Q: What does Boltzmann equation in r2SCAN, with Lu's mass set to 27 give for orthorhombic Lu2ZrO5 in Cmcm, no. 63 (temperature: 300, grain: 20, mass of: Lu, mass: 27.0)?
A: The mean lattice thermal conductivity in grains of 20 nm at 300 K by the Boltzmann equation in r2SCAN, with one element's mass changed is 4.69 W/(m K).

Task: estimate the Boltzmann equation in r2SCAN, with Mo's mass set to 183.8 result for Zn3MoN4 in Pmn21 (temperature: 300, grain: 20, mass of: Mo, mass: 183.8).
Answer: mean lattice thermal conductivity in grains of 20 nm at 300 K by the Boltzmann equation in r2SCAN, with one element's mass changed 6.32 W/(m K)

Q: What does Boltzmann equation in r2SCAN, with S's mass set to 79 give for tetragonal Ga2SiS in I-42d, no. 122 (temperature: 300, grain: 20, mass of: S, mass: 79.0)?
A: The mean lattice thermal conductivity in grains of 20 nm at 300 K by the Boltzmann equation in r2SCAN, with one element's mass changed is 2.99 W/(m K).

Q: What does Boltzmann equation in r2SCAN, with Al's mass set to 69.7 give for tetragonal CuAlTe2 in I-42d, no. 122 (temperature: 300, grain: 20, mass of: Al, mass: 69.7)?
A: The mean lattice thermal conductivity in grains of 20 nm at 300 K by the Boltzmann equation in r2SCAN, with one element's mass changed is 2.23 W/(m K).